DFT results

Within AM05, ZnCrO2 (Cmmm) is found to have a density of states within about 0.4 eV of the Fermi level of 0.270 states/eV per atom and a largest spin moment on one atom of 3.404 μB. Within rev-vdW-DF2, Hf2ZrNbS8 (P3m1) (at 2 GPa) is found to have a density of states within about 0.4 eV of the Fermi level of 0.241 states/eV per atom. Sn4SeS5Te2 (P1) was studied in optB86b-vdW, where its density of states within about 0.4 eV of the Fermi level equals 0.159 states/eV per atom. orthorhombic AlC2Hf7N2 (Pmm2) (at 8 GPa) was studied in BEEF-vdW, where its density of states within about 0.4 eV of the Fermi level equals 0.482 states/eV per atom. orthorhombic lanthanum cuprate (uniaxial [010] strain of +3%, laterally clamped) was studied in DFT (r2SCAN), where its density of states within about 0.4 eV of the Fermi level equals 0.135 states/eV per atom, its energy relative to the unstrained cell equals 8.629 meV/atom and its uniaxial stress, positive in tension equals 6.933 GPa. Within GFN1-xTB (tight binding), trigonal CGe3Si2 (P3m1) ((10-10) plane strained biaxially by +1%) is found to have a density of states within about 0.4 eV of the Fermi level of 0.202 states/eV per atom, an energy relative to the unstrained cell of 1.684 meV/atom and a mean in-plane stress, positive in tension of 1.339 GPa. hexagonal NbNi2 (P63/mmc) (-3% equibiaxial strain in (0001), other strain components zero) was studied in DFT (r2SCAN), where its density of states within about 0.4 eV of the Fermi level equals 1.222 states/eV per atom, its energy relative to the unstrained cell equals 42.20 meV/atom and its mean in-plane stress, positive in tension equals -18.70 GPa. tetragonal Cu4Ni (P42/m) was studied in DFT (r2SCAN), where its density of states within about 0.4 eV of the Fermi level equals 0.461 states/eV per atom.